{"formula": "Ga2 Mg2 O3", "sg": "No. 11", "xc": "DFT-r2SCAN", "density [g cm⁻³]": 4.68, "decomposition energy ΔE_d (compound minus competing phases) [meV/atom]": 57, "cohesive energy [eV atom⁻¹]": 4.67, "Fermi-level density of states [per eV per atom]": 0.05}
{"formula": "Mo3CrC3", "sg": "Pmmn", "xc": "DFT-r2SCAN", "density [g cm⁻³]": 8.35, "decomposition energy ΔE_d (compound minus competing phases) [meV/atom]": 130, "cohesive energy [eV atom⁻¹]": 6.18, "Fermi-level density of states [per eV per atom]": 0.41}
{"formula": "Cu2As2O7", "sg": "Fdd2", "measured": "Cu2As2O7 (monoclinic): density = 4.67 g/cm³", "xc": "r²SCAN+U", "density [g cm⁻³]": 4.88, "decomposition energy ΔE_d (compound minus competing phases) [meV/atom]": 6}
{"formula": "Co2Rh3Ge3", "sg": "Pbam", "xc": "DFT-r2SCAN", "density [g cm⁻³]": 9.97, "decomposition energy ΔE_d (compound minus competing phases) [meV/atom]": 160, "cohesive energy [eV atom⁻¹]": 4.94, "Fermi-level density of states [per eV per atom]": 0.48}
{"formula": "Mg4 Mo2 O9", "sg": "No. 15", "xc": "r²SCAN+U", "density [g cm⁻³]": 4.51, "decomposition energy ΔE_d (compound minus competing phases) [meV/atom]": 41}
{"formula": "Cd2InSbTe2", "sg": "Imm2", "xc": "DFT-r2SCAN", "density [g cm⁻³]": 5.61, "decomposition energy ΔE_d (compound minus competing phases) [meV/atom]": 27}
{"formula": "low-temperature 4H-SrMnO₃", "xc": "r²SCAN+U", "density [g cm⁻³]": 5.42, "decomposition energy ΔE_d (compound minus competing phases) [meV/atom]": -32}
{"formula": "Ca1 I4 Li4 Se1", "sg": "No. 139", "xc": "DFT-r2SCAN", "density [g cm⁻³]": 3.95, "decomposition energy ΔE_d (compound minus competing phases) [meV/atom]": 36, "cohesive energy [eV atom⁻¹]": 3.14}
{"formula": "Pt1 Sb3 Zr2", "sg": "No. 115", "xc": "r²SCAN+rVV10", "density [g cm⁻³]": 9.25, "cohesive energy [eV atom⁻¹]": 5.14, "Fermi-level density of states [per eV per atom]": 0.479}
{"formula": "In1 Sc2 Te5", "sg": "No. 12", "case": "spin polarisation off", "xc": "r²SCAN+rVV10", "density [g cm⁻³]": 5.64, "cohesive energy [eV atom⁻¹]": 3.91, "Fermi-level density of states [per eV per atom]": 0.176}
{"formula": "Cu1 Ru2 Sn1", "sg": "No. 143", "xc": "DFT-r2SCAN", "density [g cm⁻³]": 10.80, "decomposition energy ΔE_d (compound minus competing phases) [meV/atom]": 92, "cohesive energy [eV atom⁻¹]": 4.91, "Fermi-level density of states [per eV per atom]": 0.43}
{"formula": "Mg2SiO4", "sg": "Fd-3m", "measured": "density = 3.56 g/cm³ (ringwoodite)", "xc": "r²SCAN+rVV10", "density [g cm⁻³]": 3.59, "decomposition energy ΔE_d (compound minus competing phases) [meV/atom]": 45, "cohesive energy [eV atom⁻¹]": 5.92}